DFT results

wurtzite GaN with Gd on 16.7% of the cation sites ((0001) film at +2% biaxial strain, one quasi-random Ga40Gd8N48 cell, lowest unconstrained path found for polarization reversal in 48 formula units) was studied in r2SCAN (remark: not checked against measurements), where its ΔEsw (switching barrier) equals 76.7 meV per formula unit.
An O atom (bonded to 1 In, 2 Ga and 1 Zn; 3.71 Å from the defect) at an O vacancy holding one H (charge -1; as H on metal; the missing O was bonded to 1 In, 2 Ga and 1 Zn; nearest metals Ga at 1.8 Å, In at 2.0 Å, In at 2.2 Å, Zn at 2.5 Å and In at 3.2 Å) in amorphous indium gallium zinc oxide with an atomic ratio of In:Ga:Zn = 1:2:1 was studied in r2SCAN (remark: such values missed their lab check; a learned potential made the glass; the structure isn't a minimum in HSE06; metals trap two of the electrons, and in HSE06 such forms are almost never as stable as charge +1), where its ¹⁷O QCC (C_Q) equals 4.23 MHz and its electric-field-gradient (EFG) asymmetry η equals 0.50.
Within RPBE//rev-vdW-DF2, WI4 on the (110) surface of tungsten (remark: the same calculation in rev-vdW-DF2 missed its lab check; some starts fell apart, so it may be short-lived) is found to have an Ead (negative = bound) of -4.80 eV and a formation energy relative to W(s), HI(g) and H2(g) of -5.14 eV.
a free pair of neutral nitrogen and gallium atoms (lowest electronic state found, classical scattering by the repulsive part of the potential, by centre-of-mass energy) was studied in scalar-relativistic LDA (remark: not checked against measurements), where its momentum-transfer cross section at 100 eV equals 2.16 Å², its momentum-transfer cross section at 300 eV equals 1.22 Å², its momentum-transfer cross section at 1000 eV equals 0.588 Å² and its momentum-transfer cross section at 3000 eV equals 0.257 Å².
ScAu2 (I4/mmm) (r2SCAN structure) was studied in PBEsol, where its average carrier speed at the Fermi level equals 6.71 ×10⁵ m/s.
Within harmonic transition-state theory on optB88-vdW//rev-vdW-DF2, CH4* → CH3* + H* on Ru(10-15) (remark: the same calculation in rev-vdW-DF2 missed its lab check on barriers) is found to have a log10(kf/s⁻¹) at 200 °C of 7.2, a log10(kf/s⁻¹) at 300 °C of 8.0, a log10(kf/s⁻¹) at 400 °C of 8.6, a base-10 logarithm of the per-site reverse rate constant in s⁻¹ at 300 °C and unit coverages of 4.3 and a log10 of the probability of reaction per surface impingement from the gas at 300 °C of -3.2.
C on Al's site next to a vacancy of Al in alpha-Al2O3 (R-3c) (charge -1, spin 1/2, about C1 symmetry, nucleus: O with 3 Al at 1.77 to 1.86 Å, 3.14 Å from the atom with the most spin) was studied in r2SCAN on HSE06 geometries, where its ¹⁷O quadrupolar coupling constant CQ equals 1.87 MHz and its atomic spin population (Voronoi partitioning) equals 0.049 electrons.
Within r2SCAN+rVV10, a free-standing (101) film of 2 cation layers cut from tetragonal (P42/nmc) Hf0.5Zr0.5O2 (indexed on a 3.6 × 3.6 × 5.2 Å cell, Hf and Zr in alternate planes, bare) (remark: not checked against measurements) is found to have an eff. coordination no., cation layer 1 from the higher-vacuum-level side of 6.4 and an eff. coordination no., cation layer 2 from the higher-vacuum-level side of 6.4.
An O atom (of a hydroxyl; neighbours Ga at 1.91 Å (which has 5 O), Zn at 2.02 Å (4 O); H at 0.989 Å; 0.99 Å from the defect) at interstitial H (charge -1; as a hydroxyl; nearest metals Zn at 2.3 Å, Ga at 2.4 Å, Zn at 2.7 Å, In at 2.8 Å and Ga at 2.8 Å) in amorphous indium gallium zinc oxide with an atomic ratio of In:Ga:Zn = 3:1:2 was studied in LAK on r2SCAN geometries (remark: such values missed their lab check; a learned potential made the glass; it may ionize in a larger cell; metals trap two of the electrons, and in HSE06 such forms are almost never as stable as charge +1; includes a lasting rearrangement of the glass), where its ¹⁷O QCC (C_Q) equals -5.21 MHz and its electric-field-gradient (EFG) asymmetry η equals 0.30.
the gas-phase ion-pair formation e⁻ + TeH(NMe2) → TeH⁻ + NMe2⁺ + e⁻ was studied in CCSD(T)//ωB97X-D3(BJ) (remark: not checked against measurements; a ground state's spin is unsure; the ion is taken intact, though it has a lower isomer), where its thermodynamic threshold (T = 0 K) equals 8.64 eV.
Within r2SCAN+rVV10, a free-standing (010) film of 5 cation layers cut from antipolar orthorhombic (Pbca) HfO2 (indexed on a 10.0 × 5.2 × 5.0 Å cell, bare) (remark: not checked against measurements; rough) is found to have a singlet-to-triplet excitation energy of 4.5 eV.
Within ωB97X-D3(BJ), the transition state of the gas-phase reaction Ru(C2H5)Cp(CO)2 + Si(NH2)4 → Ru(NHSi(NH2)3)Cp(CO)2 + C2H6 (singlet path; second reactant: a molecular model of an amino group; surface modeled: silicon nitride) (remark: another of the model's groups binds in the highest saddle, which may lie too low) is found to have a r(Ru–C) for the bond being broken of 2.33 Å, a Ru-C Mayer bond order (breaking bond) of 0.50, a r(H–N) for the bond being broken of 1.37 Å, a H-N Mayer bond order (breaking bond) of 0.28, a bond-forming Ru···N distance of 2.16 Å and a Mayer bond order of the incipient Ru···N bond of 0.39.
Within r2SCAN+rVV10, single Ni atom on freestanding monolayer 1H-MoSe2 with an O_Se substitutional defect in the upper face (where it lands from above) is found to have a Ni Bader charge of 0.40 e, a Hirshfeld moment on Ni of 0.00 μ_B, a total magnetic moment of 0 μ_B, a shortest Ni–O interatomic distance of 1.97 Å, a shortest Ni–Se interatomic distance of 2.24 Å and a shortest Ni–Mo interatomic distance of 2.40 Å.
The reaction MoOCl4 → MoCl4* + O* at a full inhibitor layer of acetylacetone (enol) (bound by Hacac → C5H7O2* + ½ H2; 3.3 per nm²) on clean Mo(110) (1.54 nm² cell, gas at 10 Pa) was studied in transition-state theory on optB88-vdW//r2SCAN+rVV10 (remark: not checked against measurements; each molecule is taken to wait as the bound ion; from a constrained structure, not a true saddle; other bonds change too; the adsorbed precursor is ionized, so this holds only at about one per cell; the inhibitors move aside, over an unknown barrier; the product can fall back, so it assumes a further step that takes 1 s; with estimated vibrations), where its log10 of net reaction events per site per second at 250 °C, disregarding competing reactions equals -10.7, its log10 of net reaction events per site per second at 400 °C, disregarding competing reactions equals -8.6 and its log10 of net reaction events per site per second at 550 °C, disregarding competing reactions equals -8.8.
wurtzite GaN with La on 8.33% of the cation sites (stress-free, one quasi-random Ga44La4N48 cell) was studied in r2SCAN+rVV10 (remark: not checked against measurements), where its cell parameter a equals 3.248 Å and its lattice parameter c equals 5.249 Å.
Within HSE06 (partly with r2SCAN force constants) + T-matrix and Boltzmann transport, I on C's site in 3C-SiC (F-43m) (charge +3, no free-carrier scattering) (remark: the same calculation in r2SCAN missed its lab check on dopants that give free carriers; the defect's scattering is probably a little low; may not be converged in the phonon mesh; from a small supercell, whose images affect the defect strongly) is found to have a lattice thermal conductivity κL (300 K, 1e17 defects/cm³) of 535 W/(m·K), a κL at 300 K with 1 × 10¹⁸ defects/cm³ of 498 W/(m·K), a κL at 300 K with 1 × 10¹⁹ defects/cm³ of 378 W/(m·K) and a lattice heat conductivity for 1 × 10²⁰ defects per cubic centimetre at 300 K of 173 W/(m·K).
a shorted capacitor of wurtzite Zn0.67Mg0.33O (0001) between N-ended TiN(111) electrodes (8 cation planes thick, ordered alloy with zigzag chains of the rarer cation, rock-salt TiN strained to fit the film, abrupt single-domain model) was studied in PBEsol on r2SCAN+rVV10 geometries (remark: the same calculation in HSE06 missed its lab check; the electrode is strained by up to 6.1%; an electrode reconstructed; a band edge is near the Fermi level in r2SCAN+rVV10, so carriers may spill into the film), where its Φn (P pointing away from the interface) equals -0.02 eV, its electron barrier height for polarization directed toward the interface equals 0.67 eV, its depth of the valence-band maximum below the electrode Fermi level (P away from the interface) equals 1.63 eV and its φBp at the interface where P points from the film into the electrode equals 0.94 eV.
Within transition-state theory on r2SCAN+rVV10, the reaction [C8H11O2Si]* + Mo(CO)6 → [C8H11O2Si]Mo(CO)5* + CO at a full inhibitor layer of trimethoxy(phenyl)silane (bound by SiPh(OMe)3 + H* → SiC8H11O2* + CH4O; 2.1 per nm²), less one molecule per cell, on amorphous SiO2 with 4.1 OH/nm² (1.45 nm² cell, gas at 10 Pa) (remark: not checked against measurements; one patch of a glass that a learned potential made; the reference layer relaxed to a lower form; the slab has a lower form; with estimated vibrations) is found to have a log10 of net reaction events per site per second at 150 °C, disregarding competing reactions of -11.9, a log10 of net reaction events per site per second at 250 °C, disregarding competing reactions of -9.7 and a log10 of net reaction events per site per second at 350 °C, disregarding competing reactions of -8.2.
The reaction Hf-O + H2O → Hf-OH + H-O of one molecule with one Hf-O bond in amorphous HfAl2O5 (at one 2 Å bond picked as typical, with the attacked Hf bonded to 7 O, and the leaving O to 1 Al and 2 Hf at angles of 103° and 121° to the bond, in the product) was studied in r2SCAN+rVV10 (remark: a learned potential made the glass; other bonds change too; the attacked bond doesn't fully break), where its Bader charge on Hf at the site of attack equals 2.63 e, its QTAIM charge of the leaving O atom equals -1.41 e, its Bader charge q of the O from the incoming molecule equals -1.31 e and its q_Bader(transferred H) equals 0.64 e.
Within harmonic transition-state theory on rev-vdW-DF2, AlHF* → AlF* + H* on Al/Ni-terminated NiAl(110) (remark: this method missed its lab check on barriers) is found to have a log10(kf/s⁻¹) at 200 °C of 12.8, a log10(kf/s⁻¹) at 300 °C of 12.9, a log10(kf/s⁻¹) at 400 °C of 12.9 and a base-10 logarithm of the per-site reverse rate constant in s⁻¹ at 300 °C and unit coverages of 11.2.
A Zn atom (with a share of the trapped electrons; neighbours O at 1.98, 2.12 and 2.14 Å; nearest metal Zn at 2.57 Å; 1.67 Å from the defect) at an O vacancy (charge 0; the missing O was bonded to 1 In and 2 Zn; nearest metals Zn at 1.7 Å, Zn at 1.7 Å, In at 2.5 Å, Ga at 3.6 Å and Zn at 3.6 Å) in amorphous InGaZnO4 quenched at 270 K/ps was studied in LAK ΔSCF on r2SCAN geometries (remark: not checked against measurements; a learned potential made the glass), where its ΔBE(Zn 2p) relative to the Zn mean in the defect-free film equals -0.34 eV.
Within r2SCAN, an O vacancy in a stack of orthorhombic Hf0.5Zr0.5O2 between W(001) electrodes with 6.0 more O per nm² (6.5 Å from the electrode's outer plane at interface 2, in the orthorhombic Hf0.5Zr0.5O2, at a site bonded to 1 Hf + 2 Zr, 7.5×10¹³ per cm²) (remark: one site in one model; includes a wider rearrangement of the stack; not checked against measurements) is found to have a defect formation energy at the electrode Fermi level, referenced to O2 molecules of 5.33 eV, a scavenging energy for moving this site's O to an interstitial site inside the electrode (negative = favourable) of 5.23 eV and an energy change on moving this site's O atom to the closer interface (negative if energetically favorable) of 2.09 eV.
the gas-phase reaction MoOF3 → MoOF2 + F was studied in r2SCAN-D4//PBE0-D3(BJ), where its BDE at 298 K equals 471.1 kJ mol⁻¹.
Interstitial Ta in GeSi3 (P-4m2) (an ordered alloy) was studied in DD-RSH-CAM (remark: a lower state may be missing; spin-orbit coupling matters here, and is left out; less sure for a partly filled d or f shell; this method missed its lab check), where its E(+/0) - E_VBM equals 0.45 eV and its E_CBM - E(+/0) equals 0.44 eV.
Within r2SCAN + one-dimensional multiphonon theory with HSE06 coupling, a P substitutional on O in MgO (Fm-3m) (net spin 1 μB at charge 0 and 0 μB at charge -1) (remark: the carrier changes its orbital on the way; from an extrapolated curve; other routes probably dominate; such values missed their lab check badly, and real capture can be far faster) is found to have a direct MPE hole capture cross section at 300 K (initial charge -1) of 1.9e-18 cm².
Within PBE0-D4//rev-vdW-DF2, solid Si5H8Cl4 (SMILES Cl[SiH2][Si]([SiH2]Cl)([SiH2]Cl)[SiH2]Cl) (molecular crystal, space group I-4, 1 formula unit per primitive cell) (remark: the same calculation in rev-vdW-DF2 missed its lab check on differences between like compounds; melting and decomposition are ignored; a very soft mode may overstate the entropy and pressure) is found to have a log10 of the vapor pressure in Pa at 25 °C of 1.4, a log10 of the vapor pressure in Pa at 75 °C of 4.0, a log10 of the vapor pressure in Pa at 125 °C of 6.0 and a temperature giving 1 Torr saturation vapor pressure over the solid of 311 K.
Within RPBE, a single Cu adatom at an Bi-substituted A-type step of Cu(111), with every second edge atom replaced by Bi (remark: the same calculation in r2SCAN+rVV10 missed its lab check on metal adatoms; the adatom is metastable, as it's lower once it enters or rearranges the surface; the added element's arrangement is assumed) is found to have an E_ads(step foot) relative to the gas-phase atom (negative = exothermic) of -2.623 eV.
Within r2SCAN+rVV10, a C atom (in C2H6Ga; bonded to 3 H and Ga; one of 2 alike) of reacted GaMe3 (split into C2H6Ga (on Ge) and CH3 (on Si)) on (2×1)-reconstructed Si0.5Ge0.5(100) with each dimer atom capped by a single H (coverage 0.82 per nm²) (remark: one random arrangement of the alloy; other products may be lower) is found to have a bond distance R(C–H) of 1.09 Å, a bond distance R(C–Ga) of 1.96 Å and a height above the topmost non-hydrogen atom of the adsorbate-free surface of 3.5 Å.
the RP-type layered perovskite Sr3Hf2O7 ((001) film at -2% biaxial strain, space group C2/c) was studied in r2SCAN+rVV10 (remark: not checked against measurements), where its Hf effective coordination number equals 6, its largest deviation of Hf from its ideal lattice site equals 0.05 Å and its largest deviation of O from its ideal lattice site equals 0.46 Å.
Within CCSD(T)//ωB97X-D3(BJ), the gas-phase dissociation TaO2H → TaO2 + H (remark: not checked against measurements) is found to have a BDE(0 K) of 3.02 eV.
an isolated pair of neutral Sr and Re atoms (lowest electronic state found, head-on collision, by centre-of-mass energy) was studied in scalar-relativistic LDA (remark: not checked against measurements; lacks spin-orbit coupling, which matters here), where its apsis of the collision at 1 eV equals 1.941 Å, its apsis of the collision at 3 eV equals 1.834 Å, its apsis of the collision at 10 eV equals 1.640 Å, its apsis of the collision at 30 eV equals 1.429 Å and its apsis of the collision at 100 eV equals 1.172 Å.
diffusion of the Sc self-interstitial along the Σ11 (113)[1-10] symmetric tilt grain boundary in L12 Al3Sc was studied in RPBE (remark: not checked against measurements; a path might leave an antisite behind), where its activation energy for migration along [1-10] equals 1.43 eV.